MnCo$_2$Pd$_4$Pt (Fmm2)
functional: PBEsol
V/N: 13.7 A^3/atom

C$_9$H$_8$BrNTe (P-1)
functional: TASK
harmonic average of the effective mass of holes over crystal directions: 2.782 m_e